LAK on r2SCAN geometries predicts that an O atom (bonded to 3 Ga; 2.05 Å from the defect) at interstitial H (charge +1; as a hydroxyl; nearest metals Ga at 2.5 Å, In at 2.6 Å, Ga at 2.7 Å, Ga at 2.8 Å and In at 3.2 Å) in In-Ga-O in the amorphous phase (In:Ga at. ratio 1:2) (remark: such values missed their lab check; a learned potential made the glass) has an oxygen-17 quadrupolar coupling C_Q of 5.20 MHz.
HSE06 on r2SCAN geometries predicts that an O atom (bonded to 2 Ga and 1 Zn; 3.08 Å from the defect) at interstitial H (charge -1; as H on metal; nearest metals Zn at 1.7 Å, Zn at 1.7 Å, Zn at 3.2 Å, Ga at 3.3 Å and Ga at 3.3 Å) in Ga-Zn-O in the amorphous phase (Ga:Zn at. ratio 1:1) (remark: such values missed their lab check; a learned potential made the glass; usually not the lowest form at this charge) has an oxygen-17 quadrupolar coupling C_Q of -5.01 MHz.